compound; symmetry; method; result
AlCuZr; Imm2, No. 44; r²SCAN; density of states at the Fermi energy 0.57 per eV per atom
K3Pr2AcO6; C2/m; r²SCAN; "hole mass 5° off the a-axis 2.3 m_0; mh* along b 3.0 m_0; effective mass of holes at 5° to the ab-plane normal 18 m_0"
PdRb4SbCl12; P4/mmm, No. 123; r²SCAN+rVV10; "Pd–Cl nearest-neighbor distance 2.33 Å; Sb–Cl nearest-neighbor distance 2.49 Å; Rb–Cl nearest-neighbor distance 3.44 Å"
Cu2Mo(NH3)4(CN)8; Fdd2, No. 43; HSE06; calculated Eg 2.97 eV
Sn2Al4Y3; C2/m, No. 12; r²SCAN; "wavelength of the reflectance dip 430 nm; R_min at the reflectivity dip 50 %"
GeSb4Se7; P-3m1, No. 164; r²SCAN+rVV10; "mh* (ab plane) 0.22 m_0; hole effective mass along c 0.29 m_0"
MnCrTiP3O12; R3c, No. 161; r²SCAN+U; "hull distance 0.0 meV/atom; theoretical density 3.32 g/cm³"
C20H10Br2O5; Cc, No. 9; r²SCAN+rVV10; volume per atom 11.2 A^3/atom